First-principles data

Within r²SCAN, Mo7Tc(211) surface (P4/mmm, No. 123) is found to have an E_vac − E_F of 4.0 eV.

InAl3P4 (P-43m) was studied in ensemble Monte Carlo (on r2SCAN's valleys corrected by HSE06), where its electron drift velocity at 100 kV/cm and 600 K equals 0.69 10⁷ cm/s.

Within r²SCAN, YCu3Te3(0001) surface (R-3, No. 148) is found to have a specific surface energy of 0.2 J/m².

LiRu6P4 (P-6m2, No. 187) was studied in r²SCAN, where its net magnetization equals 0.0 μ_B/atom.

LiVN2 (Pna21, No. 33) was studied in Boltzmann equation in r2SCAN, where its r2SCAN BTE coherent share of κ_lat at 300 K equals 2.39 %, its lattice thermal conductivity anisotropy ratio κ_max/κ_min at 300 K (BTE, r2SCAN) equals 1.12, its smallest principal value of the lattice thermal conductivity tensor at 300 K from the Boltzmann transport equation with r²SCAN equals 13.86 W/m·K, its r2SCAN BTE mode-averaged phonon linewidth normalized by frequency at 300 K equals 1.23 % and its average lattice thermal conductivity at 300 K (r2SCAN) equals 14.79 W/m·K.

Within HSE06, Zn2GeS4 (I-42m) is found to have a calculated minimum direct energy gap of 3.62 eV.

Within r²SCAN, Ni3RuSi2 (P21/m) is found to have a mean atomic volume of 11 Å³/atom.

MgIr2 (P63/mmc, No. 194) was studied in r2SCAN+rVV10, where its modulus of rigidity (G) equals 66 GPa and its Young modulus equals 181 GPa.